DFT results

Q: What does DFT-r2SCAN give for CrCo6Be5 (Cmmm)?
A: The net magnetization is 0.0 μ_B/atom.

Task: estimate the DFT-r2SCAN result for K4TlVMo2O12 (P-3).
Answer: enthalpy of formation -2.1 eV per atom

Task: estimate the DFT-r2SCAN result for Th2SnO5 (P4/nmm).
Answer: ρ 8.80 g/cc, energy relative to the most stable decomposition products 32 meV/atom and cohesive energy 7.13 eV per atom

Task: estimate the DFT-r2SCAN result for Ni5GeTe2 (I4/mmm).
Answer: average volume per atom 17 A^3/atom

Q: What does DFT-PBEsol give for La5Si4 (P41212)?
A: The compression modulus is 60 GPa.

Task: estimate the DFT-r2SCAN result for Cr2RhPt2 (I4/mmm).
Answer: average volume per atom 14 A^3/atom

Task: estimate the r²SCAN+rVV10 result for LaGeSe3 (P21/c).
Answer: enthalpy of formation -1.3 eV per atom

Q: What does revTPSS give for interstitial He in Sc2NbAlC2 (P63/mmc)?
A: The Δμ_tot of the cell upon incorporation of a single He atom is 0.00 μB.

Q: What does DD-r²SCANH with spin-orbit coupling give for CdBeSe2 (Pna21)?
A: The smallest vertical gap relative to the band gap Eg, both from DD-r2SCANH is 0.00 eV.

Q: What does r²SCAN+rVV10 give for Cs2Ca6Au2PbSb3 (P4mm)?
A: The shear modulus μ is 13 GPa and the tensile modulus is 35 GPa.

Q: What does r²SCAN+rVV10 give for In3N2 (P3m1)?
A: The average volume per atom is 18 A^3/atom.

Q: What does DFT-r2SCAN give for the (001) surface of Li4BaSrCaSi2N6 (C2)?
A: The ionization energy is 1.8 eV.

Q: What does r²SCAN+rVV10 give for CsLiCuBi (P-3m1)?
A: The enthalpy of formation is -0.3 eV per atom.

Q: What does DFT-r2SCAN give for NiTi2Mo7S18 (Cm)?
A: The shear modulus μ is 31 GPa and the tensile modulus is 78 GPa.

Task: estimate the DFT-HSE06 result for Mg2GeSeBrCl3 (P-3m1).
Answer: computed energy band gap 2.9 eV

Q: What does r²SCAN+rVV10 give for Rb9Sc8O16 (Cmmm)?
A: The ρ is 3.50 g/cc, the energy relative to the most stable decomposition products is 78 meV/atom, the cohesive energy is 5.47 eV per atom and the density of states at the Fermi level is 0.04 per eV per atom.